Calculated properties

Calculations on tetragonal TaAlW<sub>2</sub>Mo<sub>2</sub> (I4/mmm, tetragonal) with PET-OMat-S (machine-learned potential) yield a G<sub>VRH</sub> of 72.54 GPa, a Hill-averaged Young's modulus of 196.4 GPa, a C11 of 337.7 GPa, a C12 of 140.2 GPa, a C13 of 188.1 GPa and a C33 of 304.9 GPa. Calculations on rhombohedral V<sub>6</sub>Ru<sub>7</sub> (R-3m, rhombohedral) (uniaxial strain ε = +1.5% along [0001]) with DFT-r2SCAN yield a volume per atom of 13 Å³ per atom. Calculations on tetragonal CaCu<sub>6</sub>As<sub>2</sub> (P4/mmm, tetragonal) ([110], [001] shear strain component = +2.25%) with CHGNet 0.3.0 (machine-learned potential) (remark: doubtful: it relaxed to a cell whose proportions differ from the given one's by over 8%) yield a ΔE vs. the undeformed cell of 0.784 meV per atom and a shear stress τ of 0.688 GPa. Calculations on orthorhombic WTi<sub>3</sub>O<sub>8</sub> (Immm, orthorhombic) with DFT-PBEsol (remark: doubtful) yield a formation energy per atom of -2.8 eV atom⁻¹. Calculations on trigonal InAlPAs (P3m1, trigonal) (uniaxial strain ε = +3% along [1-100]) with r2SCAN+D3(BJ) yield a volume per atom of 24 Å³ per atom. Calculations on hexagonal barium difluoride (external pressure of 8 GPa) with WC yield a reciprocal of the direction-averaged inverse hole effective mass of 2.026 m_e and a median energy of optical transitions of 12.75 eV. With DFT-PBEsol, we obtain for trigonal CoAu<sub>2</sub>In<sub>2</sub> (P3m1, trigonal) a DOS within ~0.2 eV of E<sub>F</sub> of 0.757 states/eV per atom, a spin polarisation of the electronic states near the Fermi level of -44.08 %, a G<sub>VRH</sub> of 29.89 GPa, a Hill-averaged Young's modulus of 82.51 GPa, a C11 of 156.6 GPa and a C12 of 108.9 GPa. With DFT-r2SCAN, we obtain for rhombohedral Hf<sub>4</sub>Co<sub>2</sub>Cu (R-3m, rhombohedral) (uniaxial strain ε = -2.4% along [0001]) a volume per atom of 17 Å³ per atom.